Compound & System & Theory & Remark & log10 of the net rate per site in s⁻¹ at 150 °C, ignoring competing reactions & log10 of the net rate per site in s⁻¹ at 250 °C, ignoring competing reactions & log10 of the net rate per site in s⁻¹ at 350 °C, ignoring competing reactions \\
\hline
OH-terminated amorphous HfO2 (6.7 OH nm⁻²) & reaction O-H* + Hf(NMe2)4 → O-Hf(NMe2)3* + HNMe2 (Hf(NMe2)4 = tetrakis(dimethylamido)hafnium) at a full inhibitor layer of pyrrole (bound by pyrrole + OH* → C4H4N* + H2O; 3.3 per nm²), less one molecule per cell,, 1.19 nm² periodic slab, gas held at 10 Pa & transition-state theory on optB88-vdW//r²SCAN+rVV10 & not checked against measurements; one patch of a glass that a learned potential made; the top may be a constrained point on the way into the layer; with estimated vibrations & 4.1 & 3.7 & 2.3 \\